First-principles data

HI on Mo(110) with 2.9 preadsorbed (CH3)3CN per nm², 1.75 nm² cell
functional: optB88-vdW//rev-vdW-DF2
remark: the same calculation in rev-vdW-DF2 missed its lab check on clean surfaces
surface binding energy of the adsorbate, Eb (negative if bound): -0.64 eV